| Crystal | Symmetry | Functional | D(E_F) [per eV per atom] |
|---|---|---|---|
| Ag5In2Cl12 | C2/m | r2SCAN+rVV10 | 0.087 |
| YMgCu2 | Amm2 | r²SCAN | 0.65 |
| CaMg11Al | C2/m | r²SCAN | 0.39 |
| La3ZnGa2 | P-3m1 | r²SCAN | 0.84 |
| Sr2NiSbN | P4/mmm | r²SCAN | 0.32 |
| Sc2RhCuGa4 | Amm2 | r²SCAN | 0.38 |
| Ga5Sn | Immm | r²SCAN | 0.46 |
| Y7Ni2Zn | P4/mbm | r²SCAN | 1.10 |
| La2Ga3Sn3 | Pmmm | r²SCAN | 0.46 |
| Ti3MoPd | Cmcm | r²SCAN | 0.70 |
| HfNiP | P63/mmc | r²SCAN | 0.50 |
| RhPdAl2 | P4/mmm | r²SCAN | 0.41 |
| Ca2PdH6 | I4/mmm | r²SCAN | 0.067 |
| Gd5Bi3 | P63/mcm | r2SCAN+rVV10 | 0.37 |
| YCuAgAl | F-43m | r²SCAN | 0.34 |
| double perovskite Sr2CuOsO6 | - | r2SCAN+U | 0.42 |
| Zr3Fe20B6 | Fm-3m | r²SCAN | 0.56 |
| HfRuPtZn | F-43m | r²SCAN | 0.083 |
| AgPt2Se4 | Fd-3m | r²SCAN | 0.63 |
| Zr2Rh2In3 | C2/m | r²SCAN | 0.53 |
| SrCu2In | R-3m | r²SCAN | 0.49 |
| B27 iron monoboride | - | r²SCAN | 0.42 |
| FrCs8 | I4/mmm | r²SCAN | 1.29 |
| Ti3NbC2P2 | P3m1 | r²SCAN | 0.40 |
| La2Co3IrSi4 | P-4m2 | r²SCAN | 0.44 |
| La3Pd4Ga2 | C2/m | r²SCAN | 0.75 |
| CaZrPt | P4/nmm | r²SCAN | 0.74 |
| CaYCu2 | P4/mmm | r²SCAN | 0.72 |
| IrPtGe | F-43m | r²SCAN | 0.30 |
| Sc3Ir2Ag | P4/mmm | r²SCAN | 0.43 |
| Ta3C2As | P63/mmc | r²SCAN | 0.44 |
| TiNi2Pt | Cmcm | r²SCAN | 0.23 |